We ran harmonic transition-state theory on rev-vdW-DF2 on dissociation of adsorbed CO into adsorbed C and O atoms on the Co/Si-terminated CoSi$_2$(110) surface (remark: this method missed its lab check on barriers; a much lower path may exist) and found that its log10 of the rate constant of the forward reaction in s⁻¹ at 200 °C is -9.5, its log10 of the rate constant of the forward reaction in s⁻¹ at 300 °C is -5.8, its log10 of the rate constant of the forward reaction in s⁻¹ at 400 °C is -3.2, its log10(k$_{rev}$/s⁻¹) at 300 °C, per site at unit coverages is -5.7 and its log10 of the reactive uptake coefficient per gas-surface collision at T = 300 °C is -7.0.
When the reaction Mo(NH)* → Mo* + NH* on Mo/N-terminated β-Mo2N(001) is calculated with harmonic transition-state theory on RPBE//rev-vdW-DF2 (remark: the program warned about an electronic state; the saddle has no imaginary mode on a rigid slab; the barrier may be too low, as DFT didn't follow the whole path), the log10 of the rate constant of the forward reaction in s⁻¹ at 200 °C is 0.5, the log10 of the rate constant of the forward reaction in s⁻¹ at 300 °C is 2.5 and the log10 of the rate constant of the forward reaction in s⁻¹ at 400 °C is 3.9.